Calculated properties

monoclinic Al₇BN₈ [Cm], interstitial Li atom, chemically ordered alloy, growth conditions giving the lowest formation energy, Δμ(Li) = -0.19 eV with respect to elemental Li; r2SCAN with HSE06 band edges (remark: a lower state may be missing; the host itself is unstable; the chemical potentials are unsure; not checked against measurements); defect formation energy ΔHD,q (q = +1, EF = EV): -1.76 eV; defect formation energy ΔHD,q (q = 0, EF = EV): 2.11 eV; midgap formation energy: 0.78 eV
pristine Ru(0001), band of the rock of CH2 bonded to C and three Ru (one mode per cell) at the reacting site before the step Et* → CH2=CH2* + H* (earlier: Et is adsorbed alone), lateral cell size 1.0 nm²; rev-vdW-DF2 (remark: not checked against measurements); IR band intensity per simulation cell (electric field along the surface normal): 0.0 km/mol